Simulation summary

Tc5RuSb (space group P21/m) / DFT (r2SCAN) / density: 10.77 g/cm³ / energy above competing phases: 79 meV/atom / cohesive energy: 5.73 eV/atom / states at Fermi level: 0.81 per eV per atom
IrSiO4 (space group Cmcm) / DFT (r2SCAN) / magnetic moment: 0.00 μB/atom
Co2Ni4N (space group Cmmm) / DFT (r2SCAN) / volume: 10.4 Å³/atom
In2O (space group Pbcm) / DFT (r2SCAN) / density: 6.10 g/cm³ / cohesive energy: 3.54 eV/atom / states at Fermi level: 0.14 per eV per atom [experiment: In2O (phase not stated): density 6.99 g/cm³]
garnet-type Cr2Mn3Ge3O12 / r²SCAN+U / bulk modulus: 151 GPa
Pb2Mg3Na2 (space group Pmma, No. 51) / DFT (r2SCAN) / magnetic moment: 0.00 μB/atom
As2O5 (space group C2/c, No. 15) / r²SCAN+rVV10 / formation energy: -1.20 eV/atom [experiment: As2O5 (orthorhombic, P212121): formation enthalpy -924.9 kJ/mol (298.15 K)]
Ga4In2O9 (space group P-3c1, No. 165) / DFT (r2SCAN) / density: 6.80 g/cm³ / energy above competing phases: 51 meV/atom / cohesive energy: 4.74 eV/atom
YScZrO5 (space group P21/c) / DFT (r2SCAN) / volume: 12.6 Å³/atom
NbCrO5 (space group P4/nmm, No. 129) / r²SCAN+U+rVV10 / formation energy: -2.27 eV/atom
GeTe (space group R3m) / hybrid DFT (HSE06) / theoretical least direct gap: 1.85 eV / theoretical band gap with spin-orbit coupling: 0.73 eV [experiment: GeTe (amorphous): optical gap 0.7 eV (298 K, Tauc gap)]
TiCuO2 (space group Cmcm, No. 63) / r²SCAN+U / theoretical band gap: 0.00 eV
RuCaBa2Sb3 (space group Cmce, No. 64) / DFT (r2SCAN) / magnetic moment: 0.00 μB/atom
SiNBr (space group P21/c, No. 14) / rev-vdW-DF2 / formation energy: -0.96 eV/atom
Ce2Co3P2N2 (space group Cmcm) / r²SCAN+rVV10 / volume: 14.7 Å³/atom
MnF4 (space group Cmce) / r²SCAN+U / volume: 11.7 Å³/atom
VPdF5 (space group P42/mnm, No. 136) / r²SCAN+U / largest altermagnetic splitting: 0.13 eV / mean altermagnetic splitting: 0.040 eV / lead of the best altermagnetic order over the best other: 0.6 meV per magnetic atom
Ga3ZnAu2 (space group P4/nmm, No. 129), (1 0 2) face / DFT (r2SCAN) / work function: 4.37 eV
Ta17CrN9 (space group Cm, No. 8) / DFT (r2SCAN) / bulk modulus: 288 GPa
Pt3HgCd2 (space group P4/nmm) / DFT (r2SCAN) / volume: 17.5 Å³/atom
GaMn4Ti5 (space group P4/mmm, No. 123) / DFT (PBEsol) (remark: the magnetic order is undecided) / largest atomic moment: 0.77 μB / magnetisation: 0.11 T / size of the spin polarisation at Fermi level: 28 % / lead of parallel spins over the best other order: 0.0 meV per magnetic atom
GdB2C (space group R-3m, No. 166) / DFT (r2SCAN) / density: 6.85 g/cm³ / energy above competing phases: 24 meV/atom / cohesive energy: 6.53 eV/atom / states at Fermi level: 0.23 per eV per atom
Rh2Si3Bi (space group Pm, No. 6) / DFT (r2SCAN) / formation energy: -0.51 eV/atom
InFeO3 (space group Pnma, No. 62) / DFT (r2SCAN) / formation energy: -1.70 eV/atom